Computed values

At the r2SCAN ΔSCF on r2SCAN+rVV10 geometries level, an O atom (in Cl3H2HfO3Zr; bonded to Zr and Hf) of the adsorbed product of the step Hf-O-H* + ZrCl4 → Hf-O-ZrCl3* + HCl (earlier: HfCl4 binds at O-H and loses Cl as HCl, then H2O replaces the grafted group's Cl with OH, releasing HCl (three times)) on α-cristobalite SiO2(101) with 4.9 single silanols per nm² (coverage 0.61 per nm²) (remark: not checked against measurements; the product may have lower forms) shows an O 1s binding energy shift relative to O bonded to 2 H in gas-phase H2O of -3.47 eV, an initial-state O 1s chemical shift referenced to O bonded to 2 H atoms in the free H2O molecule of 0.25 eV and an O 1s core-level shift minus its initial-state part, relative to O bonded to 2 H in gas-phase H2O of -3.72 eV.

According to LDA, a rutile cell of 8 TiO2 formula units in which tin replaces 1 of the titanium atoms ((101) film clamped to the lattice of SnO2, space group P1, the ideal rutile cell's axes, single domain at 0 K and fixed strain) (remark: the same calculation in r2SCAN+rVV10 missed its lab check; for one orientation of the dopants; the cell is polar, so this may be a frozen ferroelectric's response; undoped rutile TiO2 comes out much too soft) has a ⟨εs⟩ of 104, an out-of-plane ε(0) of 107, a static relative permittivity along the a axis of 90.8, a static dielectric constant along b of 89.7 and a static relative permittivity along the c axis of 130.

At the transition-state theory on r2SCAN+rVV10 level, the reaction Ge2H6(g) → Ge2H5* + H* (dissociative adsorption) at two bonded surface atoms (bare Ge and bare Ge) on H/Ge(110) surface, H-covered everywhere but the reaction site (1.36 nm² cell) (remark: this method missed its lab check on barriers) shows a log₁₀ of the rate of crossing the barrier from the gas, per free site, in s⁻¹, at p = 1 Torr and T = 300 °C of -1.2, a log₁₀ of the rate of crossing the barrier from the gas, per free site, in s⁻¹, at p = 1 Torr and T = 400 °C of -0.8, a log₁₀ of the rate of crossing the barrier from the gas, per free site, in s⁻¹, at p = 1 Torr and T = 500 °C of -0.5, a log k (base 10, s⁻¹) referenced to the adsorbed state, T = 300 °C of 6.2, a log k (base 10, s⁻¹) referenced to the adsorbed state, T = 400 °C of 7.1 and a log k (base 10, s⁻¹) referenced to the adsorbed state, T = 500 °C of 7.8.

According to PBEsol ΔSCF on HSE06 geometries, a Ga atom (bonded to 4 N at 1.93 to 1.96 Å; 1.7 Å into the GaN from the interface at the N face (000-1) of GaN) in a stack of Al2O3 film on the GaN(0001) substrate (remark: atoms' shifts narrowly missed their lab check; one small model of the interface; the glass has partly ordered) has a Ga 2p chemical shift from the average binding energy in the bulk-like region of the GaN of 0.12 eV, an initial-state contribution to the Ga 2p core-level shift relative to the mean line inside the GaN of 0.05 eV and a final-state screening component of the Ga 2p XPS shift from the mean line in the bulk-like region of the GaN of 0.07 eV.

At the RPBE on rescaled PBEsol geometries level, the (553) surface of NiSi2 (fluorite structure, unreconstructed, terrace ending in a whole Si-Ni-Si layer, vicinal to (111), second lowest-energy edge termination in PBEsol at midway chemical potentials, whose least coordinated atom is Ni with 4 neighbours, with 1 fewer Si atom per period than the crystal and its terraces would have) (remark: not checked against measurements) shows an E_vac − EF of 4.53 eV.

At the rev-vdW-DF2 level, a 3-layer stack of InSe in AbbA CaaC AccA stacking (sites lettered from the bottom, anions in capitals) (remark: not checked against measurements) shows a V_2 − V_1 (mean electrostatic potential at each layer's atoms, layers numbered from the bottom) of 26.1 mV and a V_3 − V_2 (mean electrostatic potential at each layer's atoms, layers numbered from the bottom) of -20.1 mV.

At the HSE06 on r2SCAN+rVV10 geometries level, an untwisted (0°) bilayer of SnS2 atop GaS with the bottom-to-top stacking sequence AbbA CaB (sites lettered from the bottom, anions in capitals, strained to a common lattice) (remark: not checked against measurements) shows a vacuum-aligned VBM (upper-side vacuum as zero, at 0.24 of the Γ-to-K path) of -6.655 eV, a contribution of layer 1 from the bottom to the valence band maximum of 93 %, a contribution of layer 2 from the bottom to the valence band maximum of 7 %, a CB edge position (M point) vs. top vacuum level of -4.908 eV, a layer-projected weight of the conduction band minimum (CBM) on layer 1 from the bottom of 1 % and a layer-projected weight of the conduction band minimum (CBM) on layer 2 from the bottom of 99 %.

At the rev-vdW-DF2 level, Ru(CH2CHCHCH2)(PhEt) adsorbed on Ru(0001) precovered with 10.1 H per nm² (1.59 nm² cell, PhEt: ethylbenzene) (remark: the search may have missed a lower arrangement of the layer) shows a d_min(Ru_ads-Ru_surf) of 2.57 Å, a d(C_ads–Ru_surf), shortest of 2.17 Å, a max. Ru-C bond length (adsorbate) of 2.44 Å, a longest intra-adsorbate C-C bond length of 1.54 Å, a ruthenium–hydrogen bond length in the adsorbate of 1.82 Å and a carbon–hydrogen bond length in the adsorbate of 1.18 Å.

At the DD-r2SCAN level, a missing nitrogen atom (VN) in AlN (in its lowest form at each charge) (remark: not checked against measurements) shows a defect relaxation volume for q = 0 of -0.2 Å^3, a strain derivative of the formation energy in charge state 0 under tensile biaxial strain in the (001) plane of 19 meV/%, a strain sensitivity of the defect formation energy under [100] uniaxial tensile stress, signed minimum over orientations (q = 0) of -13 meV/% and a dE_f/dε for uniaxial stress ∥ [100] (ε > 0 in tension, q = 0, max. over orientations) of 46 meV/%.

At the B3LYP-D4/C-PCM level, the second transition state in the aqueous cleavage of the Si-N bond of Si(NH2)3-N(SiH3)2 (a cluster model of silicon nitride) by HF with HCl (3 further explicit waters, etchant at 1 mol/L, its parts already together, associative path; at this point: 2 H transfers) shows a Si–N(leaving group) distance of 1.741 Å and an imaginary frequency magnitude of 511 cm^-1.

At the CCSD(T)//PBE0-D3(BJ) level, the gas-phase reaction SiH3OCH(CH2N(CH3)2)(CH3) → Hdmap + SiH2 (Hdmap: 1-dimethylamino-2-propanol) (remark: the same calculation in ωB97M-V missed its lab check on main-group barriers; the saddle lies below the separated products) shows an activation enthalpy at 298 K (one step) of 261.7 kJ/mol.

According to r²SCAN, wurtzite GaN with B on 4.17% of the cation sites ((0001) film at +2% biaxial strain, one quasi-random Ga46B2N48 cell) (remark: not checked against measurements) has a thickness-extensional coupling factor squared, k_t² of 2.4 %.

At the GGA-PBEsol level, (11-27)[1-100] symmetric tilt grain boundary in hcp Re (remark: the same calculation in r2SCAN missed its lab check; may depend on the cell's size) shows a grain-boundary energy, γGB of 1.821 J m⁻².

At the HSE06 on r2SCAN geometries level, an O atom (bonded to 2 In and 1 Ga; 3.32 Å from the defect) at an O vacancy (charge 0; the missing O was bonded to 1 In, 2 Ga and 1 Zn; nearest metals Ga at 1.5 Å, Ga at 1.7 Å, Zn at 2.2 Å, In at 2.4 Å and Ga at 3.5 Å) in non-crystalline InGaZnO4 (remark: such values missed their lab check; a learned potential made the glass; the sign means little, as η is near 1) shows a ¹⁷O QCC (C_Q) of -4.35 MHz.

According to r2SCAN-D4//PBE0-D3(BJ), the gas-phase reaction Nb(OiPr)5 → Nb(OH)(OiPr)4 + propene (remark: not checked against measurements) has an enthalpy of reaction at 298 K of 68.8 kJ/mol.

According to optB88-vdW//rev-vdW-DF2, the elementary step AlClF2* + * → AlClF* + F* on RuAl(100) with Al termination (remark: the same calculation in rev-vdW-DF2 missed its lab check) has an activation energy (Ea) relative to the adsorbed reactant state of 1.11 eV and a saddle-point energy with respect to the gaseous reactant of -1.74 eV.